We ran Boltzmann equation in r²SCAN+rVV10 on P6SeSi3W2 (P3m1, no. 156) (temperature: 300) and found that its mean lattice thermal conductivity at 300 K by the Boltzmann equation in r2SCAN is 53.47 W/(m K), its mean width of the phonons, as a share of their frequency, in r2SCAN with dispersion forces at 300 K is 0.3 % and its share of the lattice thermal conductivity that is tunnelling between modes at 300 K by the Boltzmann equation in r2SCAN is 0.00 %.